Simulation summary

According to PBEsol on HSE06 bands + SOC, KInO2 (P-3m1) has an electron mobility at 300 K (mean over directions) of 133.0 cm²/(V s), an electron mobility at 300 K (in the basal plane) of 144.4 cm²/(V s) and an electron mobility at 300 K (along c) of 110.2 cm²/(V s). According to TM, Cs2LiInCl6 (P-3m1) has a formation energy of -1.85 eV per atom. According to PET-OMat-S (machine-learned potential), Ir6Zn3Zr2Al (Immm) has a volume of 15.2 Å³ per atom. According to PET-OMAD-S (machine-learned potential), Ir2SbAsSe2 (P21) (-2.25% uniaxial strain along [001], other dimensions held) has an energy relative to the unstrained cell of 8.910 meV/atom and a uniaxial stress, positive in tension of -6.956 GPa. According to r²SCAN+D3(BJ), ordered GaSe0.75S0.25 (Cm) has a calculated band gap of 1.58 eV. According to PBEsol, ordered Si1.75Ge1.25P4 (P1) (remark: doubtful) has a static dielectric constant of 20.9. According to r²SCAN+SOC, Ta3TiVN5 (P3m1) has a formation energy of -1.36 eV per atom. According to r2SCAN, TaCoGe (P4/nmm) (+0.75% uniaxial strain along [001]) has a lattice constant a of 3.665 Å, a lattice constant c of 6.250 Å, a density of 12.36 g/cm³, a mean distance to the nearest neighbour of 2.467 Å, a shortest distance from Ta to its first shell of neighbours of 2.652 Å and a longest distance from Ta to its first shell of neighbours of 2.768 Å. According to PBEsol, ZnRh3 (P-6m2) has a density of states within about 0.2 eV of the Fermi level of 1.198 states/eV per atom, a mean Fermi velocity of 3.276 10⁵ m/s, a Drude plasma energy (mean over directions) of 5.808 eV, a Drude plasma energy (in the basal plane) of 6.460 eV, a Drude plasma energy (along c) of 4.211 eV and a resistivity times mean free path, ρλ (mean over directions) of 6.365 10⁻¹⁶ Ω m². According to PBEsol, strontium aluminum niobate (I4/m) (+1.2% uniaxial strain along [110]) has an energy relative to the unstrained cell of 1.244 meV/atom and a uniaxial stress, positive in tension of 2.804 GPa. According to r²SCAN+SOC, LaZrZn2Sb2 (P-3m1) has a calculated band gap of 0.00 eV. At the WC level, Hf3Ru2Fe (P4/mmm) shows a calculated band gap of 0.00 eV. At the PBEsol level, Ta2HfW3 (Cmmm) (remark: without LO-TO splitting) shows a highest zone-center phonon of 189 cm⁻¹. At the r2SCAN level, Mg2LaY3 (P4/mmm) shows a volume of 30.4 Å³ per atom. According to r2SCAN, InGaBP3 (P3m1) (+0.5% biaxial strain in the (0001) plane) has an energy relative to the unstrained cell of 0.481 meV/atom and a mean in-plane stress, positive in tension of 0.870 GPa. At the r²SCANh+SOC level, Ba4N2HBr (R-3m) (+1.5% biaxial strain in the (0001) plane, other dimensions held) shows a calculated band gap of 1.96 eV. According to HSE06+D3, α-oxygen (at 3 GPa) has a magnetic moment of 1.00 μB per atom. According to PBEsol, LiTaIrGa (F-43m) has a volume of 14.1 Å³ per atom. At the PBEsol level, Zn3Se2Te (P3m1) shows an elastic constant C13 of 35.28 GPa, an elastic constant C33 of 109.4 GPa, an elastic constant C44 of 23.40 GPa, a Poisson's ratio (Hill average) of 0.303, a longitudinal speed of sound in a polycrystal of 4.155 km/s and a transverse speed of sound in a polycrystal of 2.210 km/s. According to PBEsol, Lu2PtO2 (I4/mmm) (on the lattice of La2PtO2) has a calculated band gap of 0.00 eV. At the PBE0-1/3 level, Sr6Te2S3Se (C2) shows a calculated band gap of 3.92 eV. According to PBEsol, InGa2NSb2 (Cm) has a formation energy of 0.04 eV per atom. According to HSE06, V5Al (Cmmm) (at 5 GPa) has a volume of 13.1 Å³ per atom. According to SevenNet-0+D3(BJ) (machine-learned potential), TiAs2O6Br2 (P-3) has an elastic constant C44 of 24.90 GPa and a Poisson's ratio (Hill average) of 0.263.